Simulation summary

According to r²SCAN+rVV10, a 3-atom Al cluster on bare CoSi2(111), ending in a Si-Co-Si trilayer (lowest flat-lying form) has a minimum Al–Al distance within the cluster of 2.50 Å, a shortest distance to a surface Si atom of 2.42 Å, a cluster-projected net spin moment, Hirshfeld scheme of 0.0 μ_B and an energy to detach the cluster from the support with its shape held frozen (positive if bound) of 8.94 eV.
According to r²SCAN+rVV10, a 4-atom Al cluster on monolayer MoSe2 (lowest flat-lying form) has a minimum Al–Al distance within the cluster of 2.61 Å, a shortest distance to a surface Se atom of 2.59 Å, an overall charge state of the cluster from Bader charge analysis of 1.15 e, a cluster-projected net spin moment, Hirshfeld scheme of 0.0 μ_B and an energy to detach the cluster from the support with its shape held frozen (positive if bound) of 2.12 eV.